R3m MoS2(0001) on P63mc CdSe(10-10) by r2SCAN+rVV10 with HSE06 band edges => valence offset (film less substrate) 0.39 eV, conduction offset (film less substrate) 0.34 eV
CuBr(110)/Si3Ge(112) [diamond structure (110)] heterostructure by r2SCAN+rVV10 with dielectric-dependent hybrid r2SCAN band edges (remark: not checked against measurements) => valence offset (film less substrate) -1.10 eV, conduction offset (film less substrate) 0.77 eV
AlInAs2(100) [zincblende (110)]/AgInS2(110) heterostructure, lattice match 2 by r2SCAN+rVV10 with HSE06 band edges (remark: not checked against measurements) => valence offset (film less substrate) 0.91 eV, conduction offset (film less substrate) 0.86 eV
Cu3VS4(110)/GeSe(001) heterostructure by r2SCAN+rVV10 with HSE06 band edges => valence offset (film less substrate) -0.34 eV, conduction offset (film less substrate) 0.33 eV
ZrSiO4(100)/RbTmO2(0001) heterostructure by r2SCAN+rVV10 with HSE06 band edges (remark: 4f levels left out) => valence offset (film less substrate) -5.11 eV, conduction offset (film less substrate) -3.74 eV
F-43m AlAs(110) on Amm2 KNbO3(010) by r2SCAN+rVV10 with HSE06 band edges => valence offset (film less substrate) 3.39 eV, conduction offset (film less substrate) 2.08 eV
Ca3PN(110)/NaTmS2(10-14) heterostructure by r2SCAN+rVV10 with HSE06 band edges (remark: 4f levels left out) => valence offset (film less substrate) 2.34 eV, conduction offset (film less substrate) 0.79 eV
P-4m2 InGaP2(112) [zincblende (110)] on I-42d ZnGeAs2(110), fit 2 by r2SCAN+rVV10 with dielectric-dependent hybrid r2SCAN band edges (remark: not checked against measurements) => valence offset (film less substrate) -0.49 eV, conduction offset (film less substrate) 0.43 eV